Computed values

Crystal & System & Functional & Remark & Transition level above valence band of amorphous In3GaZn2O8 (+2/0) [eV] \\
\hline
V_O with 2 added H near the a-HfO$_2$/a-In$_3$GaZn$_2$O$_8$ interface & 0.0 Å deep in a-HfO$_2$, measured from interface 2 & HSE06 & one site in one model; one charge is only metastable; includes a wider rearrangement of the stack; this method missed its lab check & 3.39 \\
an O vacancy near the interface of amorphous Al2O3 on amorphous In3GaZn2O8 & 3.3 Å into the amorphous Al2O3 from interface 1, at a site bonded to 4 Al & TASK & one site in one model; one charge is only metastable; not converged with the cell's size; a lower structure may be missing; the same calculation in HSE06 missed its lab check & 3.26 \\